First-principles data

r²SCAN+rVV10 run on OH-terminated m-HfO₂(1̄11) (terminal OH: 2.3 nm⁻², bridging OH: 2.3 nm⁻²), O atom (bonded to 2 H, and to Hf of the surface; donating an H bond to O) of intact adsorbed H2O, adsorbate coverage of 0.76 per nm² finished: d_min(O–H) = 0.97 angstrom, maximum bond distance r_max(O–H) = 1.01 angstrom, O–Hf bond length to the surface = 2.29 angstrom, length of the hydrogen bond donated to oxygen, measured between H and the acceptor = 1.65 angstrom, vertical distance above the highest heavy atom of the adsorbate-free surface = 0.4 angstrom